MoSeTe (P-6m2), -2.25% (0001) biaxial strain; PBE+D3(BJ); strain perpendicular to the (0001) plane 1.000 %
wurtzite magnesium telluride, -1.2% (0001) biaxial strain; PBEsol; strain perpendicular to the (0001) plane 1.111 %
Li2Ni3NbO8 (P63mc), -3% biaxial strain in the (0001) plane; PBE; strain perpendicular to the (0001) plane 2.650 %
Zr5Al2C3 (R-3m), -1.5% (0001) biaxial strain; PBEsol; strain perpendicular to the (0001) plane 0.888 %
TaNbCN (P3m1), +1.2% biaxial strain in the (0001) plane; PBEsol; strain perpendicular to the (0001) plane -0.718 %
GaAlN2 (P3m1), +1.6% (0001) biaxial strain; r2SCAN; strain perpendicular to the (0001) plane -0.800 %
CdGeSb2Te5 (P3m1), +2% (0001) biaxial strain; rev-vdW-DF2; strain perpendicular to the (0001) plane -2.268 %
hcp iridium, -2% (0001) biaxial strain; PBE; strain perpendicular to the (0001) plane 1.762 %
CaMg4Y (P-6m2), +1.6% (0001) biaxial strain; PBEsol; strain perpendicular to the (0001) plane -0.931 %
PtNi3Si4 (R3), -3% (0001) biaxial strain; PBEsol; strain perpendicular to the (0001) plane 4.130 %
tungsten(IV) sulfide (P63/mmc), +3.6% (0001) biaxial strain; PBE+D3(BJ); strain perpendicular to the (0001) plane -1.118 %
Pt2TlS3 (P-3m1), +1.5% (0001) biaxial strain; PBE; strain perpendicular to the (0001) plane -2.208 %